{"compound": "Bi1 In1 Mg3", "space_group": "P-1", "method": "r²SCAN+rVV10", "Bi quadrupolar coupling magnitude [MHz]": 205, "highest Bi NQR frequency [MHz]": 33.8}
{"compound": "Li3Ce2US6", "space_group": "C2/m", "method": "DFT-r2SCAN", "separation of the two highest valence bands in the VBM spin channel [eV]": 0.00}
{"compound": "BaPd4Bi12", "space_group": "Im-3", "method": "r²SCAN+rVV10", "DOS at EF with SOC [per eV per atom]": 0.48}
{"compound": "Ag5 In2 Sn1", "space_group": "I4/mmm", "method": "DFT-r2SCAN", "energy width ΔE of the hyperbolic window [eV]": 0.00, "mean imaginary dielectric constant ε₂ due to interband transitions at wavelengths of 800 to 2500 nm": 45}